Simulation summary

PH4I (P4/nmm), Ge substituting for P, 1 in 8; DD-r2SCANH (remark: doubtful: the k-mesh, or the interpolation on it, may be too coarse); calculated largest eigenvalue gap in the neighborhood of the Fermi level 5.183 eV
hexagonal Al2N3Sc (P-6m2), Hg(Al) (site 1 of 3), site fraction 1/12; HSE06; calculated largest eigenvalue gap in the neighborhood of the Fermi level 1.863 eV; calculated energy gap between occupied and unoccupied states 1.046 eV; total spin moment per cell 1 Bohr magnetons; maximum local spin moment 0.197 Bohr magnetons
hexagonal La2O3 (P-3m1); HSE06; calculated largest eigenvalue gap in the neighborhood of the Fermi level 5.316 eV; calculated energy gap between occupied and unoccupied states 5.316 eV; vs measured: band gap 6.0 eV
hexagonal Al3InTe4 (P6_3mc), Ga(Al) (site 2 of 3), site fraction 1/18; PBE0-1/3; calculated largest eigenvalue gap in the neighborhood of the Fermi level 2.403 eV; calculated energy gap between occupied and unoccupied states 2.403 eV
monoclinic N4Sc2SnZn (Pm); HSE06; calculated largest eigenvalue gap in the neighborhood of the Fermi level 2.070 eV; calculated energy gap between occupied and unoccupied states 2.070 eV
KNbO3 (Amm2); AM05; calculated largest eigenvalue gap in the neighborhood of the Fermi level 2.197 eV; calculated energy gap between occupied and unoccupied states 2.197 eV
Ga4Al2N5P (Cm); r2SCAN+D4; calculated largest eigenvalue gap in the neighborhood of the Fermi level 0.393 eV; calculated energy gap between occupied and unoccupied states 0.393 eV
stannite CdCu2S4Sn, Mo(Sn), site fraction 1/5; HSE06; calculated largest eigenvalue gap in the neighborhood of the Fermi level 1.261 eV; calculated energy gap between occupied and unoccupied states 1.261 eV; total spin moment per cell 2 Bohr magnetons; maximum local spin moment 1.597 Bohr magnetons; vs measured: undoped CdCu2S4Sn (tetragonal, I-42m): band gap 1.39 eV
monoclinic AlAs3In2 (C2), Hg(In) (site 3 of 3), doped with 12.5% mercury; HSE06; calculated largest eigenvalue gap in the neighborhood of the Fermi level 0.849 eV; calculated energy gap between occupied and unoccupied states 0.000 eV
monoclinic Sb4SeTe5 (Cm); SOGGA; calculated largest eigenvalue gap in the neighborhood of the Fermi level 0.211 eV; calculated energy gap between occupied and unoccupied states 0.211 eV
trigonal O6Ta2V (P-31m); TM; calculated largest eigenvalue gap in the neighborhood of the Fermi level 0.281 eV; calculated energy gap between occupied and unoccupied states 0.281 eV
hexagonal BO3Tl3 (P6_3/m), Ga(B), site fraction 1/4; GW (G0W0 from r2SCAN); calculated largest eigenvalue gap in the neighborhood of the Fermi level 1.807 eV; calculated energy gap between occupied and unoccupied states 1.807 eV